Simulation summary

At the RPBE//r²SCAN+rVV10 level, the reaction HBr(g) → Br(surface) + 1/2 H2(g) on initially clean RuAl(110) after adsorption of 8.0 Br atoms per nm² (surface area of 1.00 nm² per cell) (remark: r2SCAN+rVV10 missed its lab check; r2SCAN+rVV10's magnetism here may be an artefact) shows an average ΔE of reaction over the coverage range from zero to the present coverage of -0.94 eV. At the rev-vdW-DF2//r²SCAN+rVV10 level, the reaction S(g) → S(surface) on initially bare Cu(111), after adsorbing 4.6 S per nm² (0.66 nm² cell) (remark: r2SCAN+rVV10 missed its lab check) shows an average ΔE of reaction over the coverage range from zero to the present coverage of -4.44 eV. At the r²SCAN+rVV10 level, the reaction HBr(g) → Br(surface) + 1/2 H2(g) on initially bare Al(110), after adsorbing 8.9 Br per nm² (0.90 nm² cell) (remark: this method missed its lab check; a rebuilt layer, which a real surface needn't reach) shows an average ΔE of reaction over the coverage range from zero to the present coverage of -1.55 eV. At the RPBE//r²SCAN+rVV10 level, the reaction 1/2 N2(g) → N(surface) on N-adsorbed Ni(100) (θ = 12.5 N/nm², initially adsorbate-free surface) (surface area of 0.96 nm² per cell) (remark: r2SCAN+rVV10 missed its lab check; a lower structure may exist; a rebuilt layer, which a real surface needn't reach; its electronic state is in doubt; the slab may be too thin) shows an average ΔE of reaction over the coverage range from zero to the present coverage of 0.12 eV and a ΔE_r averaged over the coverage interval starting at 8.3 nm⁻² and ending at this coverage of 1.07 eV. According to r²SCAN+rVV10, the reaction 1/2 N2(g) → N(surface) on N-adsorbed Mo(110) (θ = 10.7 N/nm², initially adsorbate-free surface) (surface area of 0.84 nm² per cell) (remark: this method missed its lab check; a rebuilt layer, which a real surface needn't reach) has an average ΔE of reaction over the coverage range from zero to the present coverage of -1.63 eV and a ΔE_r averaged over the coverage interval starting at 7.2 nm⁻² and ending at this coverage of -1.05 eV. According to rev-vdW-DF2//r²SCAN+rVV10, the reaction OH(surface) + HBr(g) → Br(surface) + H2O(g) on hydroxylated m-ZrO2 (-111) surface, bridging OH density 4.5 nm⁻², following replacement of 1.5 OH nm⁻² by Br (surface area of 1.33 nm² per cell) (remark: not checked against measurements) has an average ΔE of reaction over the coverage range from zero to the present coverage of -0.64 eV and a ΔE_r averaged over the coverage interval starting at 0.8 nm⁻² and ending at this coverage of -0.61 eV. According to r²SCAN+rVV10, the reaction 1/2 Br2(g) → Br(surface) on initially bare Ag(100), after adsorbing 12.0 Br per nm² (1.33 nm² cell) (remark: this method missed its lab check; a rebuilt layer, which a real surface needn't reach) has an average ΔE of reaction over the coverage range from zero to the present coverage of -1.50 eV and a ΔE_r averaged over the coverage interval starting at 9.0 nm⁻² and ending at this coverage of -1.24 eV. According to RPBE//r²SCAN+rVV10, the reaction O(g) → O(surface) on O-adsorbed W(110) (θ = 28.3 O/nm², initially adsorbate-free surface) (surface area of 0.85 nm² per cell) (remark: r2SCAN+rVV10 missed its lab check; a rebuilt layer, which a real surface needn't reach) has an average ΔE of reaction over the coverage range from zero to the present coverage of -5.80 eV. According to rev-vdW-DF2//r²SCAN+rVV10, the reaction Br(g) → Br(surface) on Br/Si(100), coverage 6.8 Br nm⁻², adsorbed on the clean p(2×2) buckled-dimer reconstruction (surface area of 1.18 nm² per cell) (remark: r2SCAN+rVV10 missed its lab check on metals) has an average ΔE of reaction over the coverage range from zero to the present coverage of -3.48 eV. According to RPBE//r²SCAN+rVV10, the reaction NH2(surface) + 1/2 Cl2(g) → Cl(surface) + 1/2 N2(g) + H2(g) on rearranged form of α-cristobalite SiO2(101) with NH2, after replacing 1.2 NH2 per nm² by Cl (1.63 nm² cell) (remark: not checked against measurements; the surface is metastable, as it has a lower form) has an average ΔE of reaction over the coverage range from zero to the present coverage of -0.51 eV. At the HSE06//r²SCAN+rVV10 level, the reaction 1/2 H2(g) → H(surface) on 4H-SiC(0001), with one H on each top Si atom, after adsorbing 8.1 H per nm² (surface area of 0.98 nm² per cell) (remark: r2SCAN+rVV10 missed its lab check on metals; a rebuilt layer, which a real surface needn't reach; on the hexagonally stacked one of this polytype's two terraces) shows an average ΔE of reaction over the coverage range from zero to the present coverage of 0.13 eV and a ΔE_r averaged over the coverage interval starting at 6.1 nm⁻² and ending at this coverage of -0.04 eV. According to r²SCAN+rVV10, the reaction O(surface) + F2(g) → 2 F(surface) + 1/2 O2(g) on fluorinated bixbyite In2O3(111), with 3.4 bridging F per nm², after replacing 3.4 O per nm² by 2 F each (surface area of 1.78 nm² per cell) (remark: not checked against measurements; a rebuilt layer, which a real surface needn't reach) has an average ΔE of reaction over the coverage range from zero to the present coverage of -4.65 eV. According to (RPA+rSE)@PBEsol//r²SCAN+rVV10, the reaction H(surface) + HI(g) → I(surface) + H2(g) on Ge(111):H, one H on each top Ge atom, after substituting I for 4.8 H per nm² (surface area of 1.25 nm² per cell) (remark: r2SCAN+rVV10 missed its lab check on metals) has an average ΔE of reaction over the coverage range from zero to the present coverage of -1.02 eV. At the RPBE//r²SCAN+rVV10 level, the reaction F(g) → F(surface) on F-adsorbed Ir(111) (θ = 23.6 F/nm², initially adsorbate-free surface) (surface area of 0.76 nm² per cell) (remark: r2SCAN+rVV10 missed its lab check; a rebuilt layer, which a real surface needn't reach) shows an average ΔE of reaction over the coverage range from zero to the present coverage of -2.81 eV. According to HSE06//r²SCAN+rVV10, the reaction N(surface) + 3/2 F2(g) → 3 F(surface) + 1/2 N2(g) on AlN(10-10), with one F on each top Al and one H on each top N, after replacing 2.2 N per nm² by 3 F each (surface area of 0.93 nm² per cell) (remark: not checked against measurements; a rebuilt layer, which a real surface needn't reach) has an average ΔE of reaction over the coverage range from zero to the present coverage of -9.67 eV. According to HSE06//r²SCAN+rVV10, the reaction HCl(g) → HCl(surface, split or whole) on β-Si3N4(0001) (6.0 NH2 nm⁻², 6.0 NH nm⁻²) covered with 5.3 nm⁻² of adsorbed HCl (surface area of 1.50 nm² per cell) (remark: not checked against measurements) has an average ΔE of reaction over the coverage range from zero to the present coverage of -0.90 eV and a ΔE_r averaged over the coverage interval starting at 4.0 nm⁻² and ending at this coverage of -1.01 eV. At the HSE06//r²SCAN+rVV10 level, the reaction 1/2 F2(g) → F(surface) on initially bare Si0.5Ge0.5(100), with buckled dimers (p(2×2)), after adsorbing 3.3 F per nm² (surface area of 1.23 nm² per cell) (remark: r2SCAN+rVV10 missed its lab check on metals; one random arrangement of the alloy) shows an average ΔE of reaction over the coverage range from zero to the present coverage of -4.57 eV and a ΔE_r averaged over the coverage interval starting at 1.6 nm⁻² and ending at this coverage of -4.62 eV. According to r²SCAN+rVV10, the reaction H(g) → H(surface) on initially bare amorphous InGaZnO4 surface at hydrogen coverage of 3.4 atoms nm⁻² (surface area of 1.16 nm² per cell) (remark: not checked against measurements; a rebuilt layer, which a real surface needn't reach; one patch of a glass that a learned potential made) has an average ΔE of reaction over the coverage range from zero to the present coverage of -3.17 eV. According to HSE06//r²SCAN+rVV10, the reaction O(surface) + Br2(g) → 2 Br(surface) + 1/2 O2(g) on reorganized form of the bare monoclinic HfO2 (001) facet after removal of 5.7 O/nm² and addition of 2 Br in place of each (surface area of 1.05 nm² per cell) (remark: not checked against measurements; a rebuilt layer, which a real surface needn't reach) has an average ΔE of reaction over the coverage range from zero to the present coverage of 0.56 eV. According to r²SCAN+rVV10, the reaction H(g) → H(surface) on clean C(100)-(2×1) surface of diamond, with symmetric dimers, after uptake of 23.7 H atoms/nm² (surface area of 1.01 nm² per cell) (remark: this method missed its lab check on metals; a rebuilt layer, which a real surface needn't reach; r2SCAN+rVV10's magnetism here may be an artefact) has an average ΔE of reaction over the coverage range from zero to the present coverage of -3.69 eV. According to r²SCAN+rVV10, the reaction 1/2 F2(g) → F(surface) on TiN(111), with a full layer of O in the places of the next N, after adsorbing 6.5 F per nm² (surface area of 0.93 nm² per cell) (remark: not checked against measurements; a rebuilt layer, which a real surface needn't reach) has an average ΔE of reaction over the coverage range from zero to the present coverage of -3.81 eV and a ΔE_r averaged over the coverage interval starting at 3.2 nm⁻² and ending at this coverage of -3.46 eV. At the RPBE//r²SCAN+rVV10 level, the reaction Cl(g) → Cl(surface) on (0001) surface of ruthenium with a quarter monolayer of oxygen in a (2×2) array of hcp hollows, following uptake of 7.9 chlorine atoms per square nanometer (surface area of 1.01 nm² per cell) (remark: r2SCAN+rVV10 missed its lab check) shows an average ΔE of reaction over the coverage range from zero to the present coverage of -2.55 eV. According to r²SCAN+rVV10, the reaction OH(surface) + 1/2 Br2(g) → Br(surface) + 1/2 O2(g) + 1/2 H2(g) on wurtzite ZnO(0001), hydroxylated at 5.6 bridging OH per nm², with Br substituted for 3.7 OH per nm² (surface area of 1.08 nm² per cell) (remark: not checked against measurements; the polar slab has an unscreened field) has an average ΔE of reaction over the coverage range from zero to the present coverage of 0.67 eV. According to r²SCAN+rVV10, the reaction Cl(g) → Cl(surface) on rearranged form of bare C54-TiSi2(001), after adsorbing 15.3 Cl per nm² (surface area of 1.57 nm² per cell) (remark: not checked against measurements; a rebuilt layer, which a real surface needn't reach) has an average ΔE of reaction over the coverage range from zero to the present coverage of -3.41 eV. According to rev-vdW-DF2//r²SCAN+rVV10, the reaction HCl(g) → Cl(surface) + 1/2 H2(g) on initially bare Pt(111), after adsorbing 11.2 Cl per nm² (0.80 nm² cell) (remark: r2SCAN+rVV10 missed its lab check; a rebuilt layer, which a real surface needn't reach; r2SCAN+rVV10's magnetism here may be an artefact) has an average ΔE of reaction over the coverage range from zero to the present coverage of -0.27 eV. According to RPBE//r²SCAN+rVV10, the reaction O(surface) + 2 HCl(g) → 2 Cl(surface) + H2O(g) on reconstructed, initially clean β-Ga2O3(010) slab with 2 Cl substituted for each of 0.7 O atoms per nm² (surface area of 1.37 nm² per cell) (remark: not checked against measurements; a rebuilt layer, which a real surface needn't reach) has an average ΔE of reaction over the coverage range from zero to the present coverage of -2.05 eV. At the r²SCAN+rVV10 level, the reaction F(g) → F(surface) on initially clean NiAl(110) after adsorption of 4.3 F atoms per nm² (surface area of 0.92 nm² per cell) (remark: this method missed its lab check; a rebuilt layer, which a real surface needn't reach) shows an average ΔE of reaction over the coverage range from zero to the present coverage of -4.99 eV. According to rev-vdW-DF2//r²SCAN+rVV10, the reaction F(g) → F(surface) on monolayer MoS2 with 1.4 F per nm² adsorbed (surface area of 1.40 nm² per cell) (remark: not checked against measurements) has an average ΔE of reaction over the coverage range from zero to the present coverage of -2.06 eV. At the r²SCAN+rVV10 level, the reaction HBr(g) → HBr(surface, split or whole) on initially bare anatase TiO2(101), after adsorbing 5.2 HBr per nm² (1.16 nm² cell) (remark: not checked against measurements) shows an average ΔE of reaction over the coverage range from zero to the present coverage of -1.35 eV and a ΔE_r averaged over the coverage interval starting at 3.4 nm⁻² and ending at this coverage of -1.46 eV. At the RPBE//r²SCAN+rVV10 level, the reaction HF(g) → HF(surface, split or whole) on initially bare amorphous Al2O3 surface at an adsorbed HF coverage of 7.2 nm⁻² (surface area of 1.11 nm² per cell) (remark: not checked against measurements; a rebuilt layer, which a real surface needn't reach; one patch of a glass that a learned potential made) shows an average ΔE of reaction over the coverage range from zero to the present coverage of -1.15 eV and a ΔE_r averaged over the coverage interval starting at 5.4 nm⁻² and ending at this coverage of -1.11 eV. At the RPBE//r²SCAN+rVV10 level, the reaction H(g) → H(surface) on initially bare Rh(111), after adsorbing 8.0 H per nm² (0.75 nm² cell) (remark: r2SCAN+rVV10 missed its lab check; its electronic state is in doubt; r2SCAN+rVV10's magnetism here may be an artefact) shows an average ΔE of reaction over the coverage range from zero to the present coverage of -2.64 eV.